Within r²SCAN (on a learned potential's structures, which DFT didn't relax again where its forces were small, with any size correction from that potential's own relaxations), KNaTiF6 (P4/nmm) (ion: Na, by: interstitial, directions: 1) is found to have a migration barrier for interstitial Na of 0.52 eV.